Calculated properties

Formula; Symmetry; System; Method; Cleavage energy Ecl [J/m²]
ordered W₀.₅Mo₀.₅O₂; No. 8; atomically thin sheet, 3-layer; r2SCAN+D3(BJ); 0.46
tantalum(IV) selenide (TaSe₂); No. 194; atomically thin sheet, 2-layer; LDA; 0.24
WSSe; No. 160; atomically thin sheet, thickness 1 layer; SevenNet-l3i5+D3(BJ) (machine-learned potential); 0.58
carbon (C); No. 166; atomically thin sheet, thickness 1 layer; LDA; 0.10